DFT-r2SCAN predicts that the tetragonal La<sub>2</sub>Fe<sub>2</sub>O<sub>3</sub>S<sub>2</sub> (100) surface in I4/mmm (thickness t = 3.9 Å) has an E<sub>vac</sub> − E<sub>CBM</sub> of 4.25 eV.

DFT-HSE06 predicts that the orthorhombic antiperovskite Ba<sub>3</sub>GeO (100) surface (thickness t = 3.8 Å) has an E<sub>vac</sub> − E<sub>CBM</sub> of 1.98 eV.

DFT-PBEsol gives a free-standing 2D crystal of WMo<sub>4</sub>S<sub>4</sub>Se<sub>6</sub> (remark: doubtful) an E<sub>vac</sub> − E<sub>CBM</sub> of 3.99 eV.

optB88-vdW predicts that the tetragonal SrPdTe (110) surface in I4<sub>1</sub>md (thickness t = 9.4 Å) has an E<sub>vac</sub> − E<sub>CBM</sub> of 3.41 eV.

DFT-PBEsol gives the tetragonal Ta<sub>2</sub>NbO<sub>6</sub> (100) surface in P4<sub>2</sub>/mnm (thickness t = 9.9 Å) an E<sub>vac</sub> − E<sub>CBM</sub> of 4.74 eV.

DFT-r2SCAN predicts that the orthorhombic In<sub>4</sub>GaP<sub>4</sub>Sb (100) surface in Imm2 (thickness t = 6.3 Å) has an E<sub>vac</sub> − E<sub>CBM</sub> of 4.59 eV.

vdW-DF2 gives the tetragonal CdHg<sub>4</sub>SSe<sub>4</sub> (100) surface in I-4m2 (thickness t = 6.4 Å) an E<sub>vac</sub> − E<sub>CBM</sub> of 5.06 eV.

HISS+SOC gives the trigonal Ba<sub>2</sub>Zn<sub>2</sub>O<sub>2</sub>SeTe (11-20) surface in P3m1 (thickness t = 6.3 Å) an E<sub>vac</sub> − E<sub>CBM</sub> of 1.76 eV.

DFT (LDA) gives the tetragonal ZnSb<sub>2</sub> (001) surface in P4<sub>3</sub>2<sub>1</sub>2 (thickness t = 10.5 Å) an E<sub>vac</sub> − E<sub>CBM</sub> of 3.83 eV.

DFT-HSE06 predicts that the (110) surface of IrNiO4 in I41md (8.8 Å film) (remark: doubtful) has an E<sub>vac</sub> − E<sub>CBM</sub> of 6.88 eV.

HISS+SOC gives the monoclinic Tl<sub>2</sub>TiCl<sub>2</sub>Br<sub>4</sub> (110) surface in C2/m (thickness t = 11.5 Å) an E<sub>vac</sub> − E<sub>CBM</sub> of 4.54 eV.

r²SCAN+SOC predicts that the (100) surface of LaCuS2 in Pnma (14.3 Å film) has an E<sub>vac</sub> − E<sub>CBM</sub> of 3.14 eV.

DFT-HSE06 predicts that the monoclinic AlB<sub>2</sub>P<sub>2</sub>As (100) surface in C2 (thickness t = 5.1 Å) has an E<sub>vac</sub> − E<sub>CBM</sub> of 4.69 eV.

rMS-RPBEl predicts that the tetragonal Hg<sub>2</sub>SiS<sub>4</sub> (100) surface in I-42m (thickness t = 8.7 Å) has an E<sub>vac</sub> − E<sub>CBM</sub> of 4.12 eV.

DFT-r2SCAN gives a film with its surfaces parallel to the (110) planes of K<sub>2</sub>CuO<sub>2</sub> (about 11 Å thick, orientation given in the ordered crystal's axes, with cobalt in place of the outermost copper) an E<sub>vac</sub> − E<sub>CBM</sub> of 3.73 eV.

rev-vdW-DF2 gives the monoclinic NaAsS<sub>2</sub> (001) surface in C2/c (thickness t = 11.0 Å) an E<sub>vac</sub> − E<sub>CBM</sub> of 4.10 eV.

DFT-HSE06 predicts that the (001) surface of CaSnF6 in Fm-3m (4.2 Å film) has an E<sub>vac</sub> − E<sub>CBM</sub> of 2.87 eV.

DFT-r2SCAN predicts that the cubic dicalcium nitride hydride (001) surface in Fd-3m (thickness t = 12.5 Å) has an E<sub>vac</sub> − E<sub>CBM</sub> of 1.26 eV.

DFT-PBEsol predicts that a film with its surfaces parallel to the (001) planes of Tl<sub>2</sub>ZrBr<sub>6</sub> (about 12 Å thick, orientation given in the ordered crystal's axes, with chlorine in place of the outermost bromine) has an E<sub>vac</sub> − E<sub>CBM</sub> of 4.06 eV.

DFT-PBEsol gives the tetragonal GaAl<sub>4</sub>N<sub>5</sub> (100) surface in I-4 (thickness t = 10.4 Å) an E<sub>vac</sub> − E<sub>CBM</sub> of 5.09 eV.

DFT-r2SCAN predicts that the (010) surface of Cu2ZnSiS3Se in Cm (7.4 Å film) has an E<sub>vac</sub> − E<sub>CBM</sub> of 3.73 eV.

DFT-PBEsol gives the tetragonal LiAg<sub>3</sub>Cl<sub>4</sub> (100) surface in I-42m (thickness t = 8.7 Å) an E<sub>vac</sub> − E<sub>CBM</sub> of 5.12 eV.

DFT-HSE06 predicts that a film with its surfaces parallel to the (100) planes of SrZnAsF (approx. thickness 8 Å, Bi instead of the outermost As) has an E<sub>vac</sub> − E<sub>CBM</sub> of 2.37 eV.

DFT-PBEsol predicts that the orthorhombic silver tetrathioarsenate (100) surface in Pmn2<sub>1</sub> (thickness t = 15.5 Å) has an E<sub>vac</sub> − E<sub>CBM</sub> of 4.83 eV.